First-principles data

r2SCAN run on AlGaO3 in Pna21 finished: density = 5.00 g/cm³, energy above competing phases = 27 meV/atom, cohesive energy = 5.66 eV/atom
r2SCAN run on V2As24O41 in P222 finished: density = 4.90 g/cm³, energy above competing phases = 168 meV/atom, cohesive energy = 4.13 eV/atom
r2SCAN run on Ge3Mg2O8 in P63mc finished: density = 4.91 g/cm³, energy above competing phases = 47 meV/atom, cohesive energy = 5.06 eV/atom
r2SCAN run on Pb4Hf3TeO13 in R3m finished: density = 9.22 g/cm³, energy above competing phases = -11 meV/atom, cohesive energy = 5.68 eV/atom